First-principles data

GaCdSbSe (R3m, No. 160), F substitutional on Se, in the growth that favours it most | r2SCAN+rVV10 with HSE06 band edges | midgap formation energy 1.29 eV
normal spinel magnesium orthotitanate, Li substitutional on Mg, in the growth that favours it most | r2SCAN with HSE06 band edges (remark: further charges may be stable) | midgap formation energy 0.34 eV